Computed values

We ran DFT (r2SCAN) on GaMgY (P6̄2m) and found that its shear modulus is 54 GPa and its Young's modulus is 126 GPa.
We ran HSE06 with spin-orbit coupling where it matters, averaged at 300 K, over all directions on SnCdCu₂Te₃Se (Cm) and found that its mean hole mass in HSE06 is 0.48 mₑ.